* MnRuIr$_{4}$ [P2/m]: PET-OMat-S (machine-learned potential) transverse speed of sound in a polycrystal 3.056 km/s, elastic Debye temperature 416.1 K
* AgAl$_{5}$ [P3m1], neutral missing aluminum atom (V$_\text{Al}$) (site 2 of 10), 48-atom supercell, Al-rich conditions: MACE-MPA-0 (machine-learned potential) formation energy 0.47 eV
* RbK3Na2As2 [P3m1], neutral Na-on-K antisite (next to 4 As, 3 K, 3 Na and 1 Rb), 32-atom cell: DSH computed widest gap near the Fermi level 1.112 eV, computed gap between filled and empty levels 1.112 eV
* HgZnSSe [Pm], neutral S-on-Se antisite (next to 3 Hg and 1 Zn), 32-atom cell, from the pure elements: vdW-DF-C09 (remark: doubtful: it includes the strain energy of another functional's geometry) formation energy -0.59 eV
* YZrBi(100) [I4/mmm], 8.5 Å thin film: r2SCAN+SOC density of states within about 0.2 eV of the Fermi level 1.313 states/eV per atom
* CsRbIn$_{2}$O$_{2}$ [Cm]: DFT-HSE06 computed band gap 1.31 eV
* Zr$_{6}$C$_{2}$NSe$_{3}$ [C2/m], iodine incorporated on the selenium sublattice (I$_\text{Se}$) (site 1 of 2), substitution level 1/9: vdW-DF2 (remark: doubtful: it includes the strain energy of another functional's geometry) substitution energy 2.21 eV
* Ag$_{3}$Cu [R$\bar{3}$m]: EAM (force field) lowest optical phonon at the zone centre (negative if imaginary) 29.48 cm⁻¹